DFT results

With r2SCAN meta-GGA, we obtain for SrCa3Ti4O12 in Pm a nearest-neighbour bond length d(Ti–O) of 1.90 Å, a nearest-neighbour bond length d(Ca–O) of 2.34 Å and a nearest-neighbour bond length d(Sr–O) of 2.45 Å. With r2SCAN+rVV10, we obtain for RbLaZnTe3 in Cmcm, no. 63 a centroid of the occupied Zn 3d PDOS (E_VBM = 0) of -6.68 eV, a per-atom electron population of the occupied Te(5s) states of 1.8, a centroid of the occupied Te 5s PDOS (E_VBM = 0) of -10.11 eV, a per-atom electron population of the occupied Te(5p) states of 4.8 and a centroid of the occupied Te 5p PDOS (E_VBM = 0) of -1.53 eV. With r2SCAN meta-GGA, we obtain for CuMnScSe3 in P21/m an E_f of -1.09 eV atom⁻¹. Calculations on La2Pd8As in Amm2 with r2SCAN meta-GGA yield an elastic tensor component C11 of 201 GPa, an elastic tensor component C12 of 80.7 GPa, an elastic tensor component C13 of 96.2 GPa, an elastic tensor component C22 of 169 GPa, an elastic tensor component C23 of 115 GPa and an elastic tensor component C33 of 177 GPa.